Calculations on triisobutylaluminium adsorbed on a full inhibitor layer of butanethiol (bound by BuSH → C4H9S* + ½ H2; 6.1 per nm²), less one molecule per cell, on bare W(110) surface (1.48 nm² cell) with optB88-vdW//r2SCAN+rVV10 (remark: not checked against measurements; the reference layer relaxed to a lower form) yield an adsorption energy of the intact molecule, negative when bound of -1.01 eV.

With transition-state theory on optB88-vdW//r2SCAN+rVV10, we obtain for the reaction [C2H5S]* + Mo(CO)6 → [C2H5S]Mo(CO)5* + CO at a full inhibitor layer of diethyl sulfide (bound by Et2S → C2H5S* + C2H5*; 2.2 per nm²), less one molecule per cell, on clean TiN(100) (1.78 nm² cell, gas at 10 Pa) (remark: not checked against measurements; an unconfirmed saddle; with estimated vibrations) an activation energy of the reaction from the adsorbed state, from the local Arrhenius slope at 250 °C of 1.08 eV, a log10[k(250 °C)/s⁻¹] for the adsorbed precursor state reacting of 2.7, a decadic logarithm of the reverse reaction rate constant, k in s⁻¹, at 250 °C of 6.8 and a log10 of the reaction probability at 250 °C of -6.0.

Calculations on the reaction RuEt(CO)2* + H2 → RuH(CO)2* + C2H6 on amorphous Al2O3 with 7.2 OH per nm², carrying the product of O-H* + RuCpEt(CO)2 → O-RuEt(CO)2* + CpH (1.11 nm² cell) with HSE06-D3(BJ)//r2SCAN+rVV10 (remark: not checked against measurements; one patch of a glass that a learned potential made; the precursor's own reaction is doubtful; the slab has a lower form) yield a reaction energy from the separated reactants to the adsorbed products of -0.70 eV, a ΔE_r for non-interacting reactants going to non-interacting products of -0.66 eV and an energy of desorption of the volatile product of 0.04 eV.

Calculations on the reaction [C4H9S]* + CCTBA → [C4H9S]Co2(CO)5(C6H10)* + CO (CCTBA = dicobalt hexacarbonyl tert-butylacetylene) at a full inhibitor layer of butanethiol (bound by BuSH → C4H9S* + ½ H2; 5.7 per nm²) on bare Ru(0001) (1.57 nm² cell, gas at 10 Pa) with transition-state theory on optB88-vdW//r2SCAN+rVV10 (remark: not checked against measurements; from a constrained structure, not a true saddle; with estimated vibrations) yield a log10[k(250 °C)/s⁻¹] for the adsorbed precursor state reacting of -60.4.

Calculations on the reaction O-H* + GaMe3 → O-GaMe2* + CH4 (GaMe3 = trimethylgallium) at a full inhibitor layer of aniline (bound by aniline + OH* → C6H6N* + H2O; 4.2 per nm²) on a-HfO₂ with an OH site density of 6.7 sites/nm² (1.19 nm² cell, gas at 10 Pa) with transition-state theory on ωB97M-V//r2SCAN+rVV10 (remark: not checked against measurements; one patch of a glass that a learned potential made; with estimated vibrations) yield an activation energy of the reaction from the adsorbed state, from the local Arrhenius slope at 250 °C of 1.26 eV, a log10[k(250 °C)/s⁻¹] for the adsorbed precursor state reacting of -4.1, a decadic logarithm of the reverse reaction rate constant, k in s⁻¹, at 250 °C of -10.5, an E_a for desorption of the gaseous product (Arrhenius, 250 °C) of 0.06 eV, a log10 k_des (k_des in s⁻¹) for the gaseous product at 250 °C of 12.1 and a log10 of the reaction probability at 250 °C of -15.2.

With transition-state theory on r2SCAN+rVV10, we obtain for the reaction [C4H9S]* + Ru(EtCp)2 → EtCp* + [C4H9S]Ru(EtCp) (Ru(EtCp)2 = bis(ethylcyclopentadienyl)ruthenium) at a full inhibitor layer of butanethiol (bound by BuSH → C4H9S* + ½ H2; 7.0 per nm²) on bare Rh(111) surface (0.99 nm² cell, gas at 10 Pa) (remark: not checked against measurements; a structure isn't fully relaxed; a surface atom is drawn up, over an unknown barrier; an inhibitor lifts off the surface, over an unknown barrier; from a constrained structure, not a true saddle; r2SCAN+rVV10's magnetism here may be an artefact; the final products' energy is unknown; with estimated vibrations) a log10 of the net turnover frequency in s⁻¹ at 150 °C, neglecting competing reactions of -57.7, a log10 of the net turnover frequency in s⁻¹ at 250 °C, neglecting competing reactions of -47.0 and a log10 of the net turnover frequency in s⁻¹ at 350 °C, neglecting competing reactions of -39.6.

With transition-state theory on rev-vdW-DF2//r2SCAN+rVV10, we obtain for the reaction Ru(EtCp)2 → C14H17Ru* + H* (by C-H scission; Ru(EtCp)2 = bis(ethylcyclopentadienyl)ruthenium) at a full inhibitor layer of bis(dimethylamino)dimethylsilane (bound by SiMe2(NMe2)2 + H* → SiC4H12N* + C2H7N; 1.9 per nm²), less one molecule per cell, on disordered RuO₂ layer on Ru(0001), with 3.8 OH per nm² (a model of ruthenium's native oxide) (1.57 nm² cell, gas at 10 Pa) (remark: not checked against measurements; an unconfirmed saddle; its electronic state is in doubt; one patch of a glass that a learned potential made; with estimated vibrations) a log10[k(250 °C)/s⁻¹] for the adsorbed precursor state reacting of 2.0.

Calculations on the reaction O-[C3H9Si]* + TiCl4 → O-TiCl3* + [C3H9Si]Cl at a full inhibitor layer of (dimethylamino)trimethylsilane (bound by SiMe3(NMe2) + H* → SiC3H9* + C2H7N; 3.4 per nm²) on a-TiO₂ with an OH site density of 4.1 sites/nm² (1.46 nm² cell, gas at 10 Pa) with transition-state theory on optB88-vdW//r2SCAN+rVV10 (remark: not checked against measurements; one patch of a glass that a learned potential made; with estimated vibrations) yield a log10 of the net turnover frequency in s⁻¹ at 150 °C, neglecting competing reactions of -6.0, a log10 of the net turnover frequency in s⁻¹ at 250 °C, neglecting competing reactions of -5.1 and a log10 of the net turnover frequency in s⁻¹ at 350 °C, neglecting competing reactions of -4.5.